Computed values

an In dangling bond (backed by two P and one O) with Si in place of the In near the interface of Al2O3 on In-terminated InP(001) (0.4 Å deep in InP, from interface 1 at its cation-terminated top (001) face bordering Al2O3) was studied in HISS (remark: one site in one model; the defect moves or rebonds away from this site; the same calculation in HSE06 missed its lab check), where its (+2/+1) charge transition level above the VBM of InP equals 0.98 eV. an O vacancy near the interface of HfO2 on In-terminated InP(001) (1.2 Å into the amorphous HfO2 from interface 1, the upper cation-terminated (001) face of InP against HfO2, at a site bonded to 2 Hf + 1 In) was studied in r²SCAN (remark: one site in one model; a metastable level in HSE06; a nearby site is lower; a lower state of another sort isn't counted; a lower structure may be missing; the same calculation in HSE06 missed its lab check), where its (+2/+1) charge transition level above the VBM of InP equals 0.82 eV.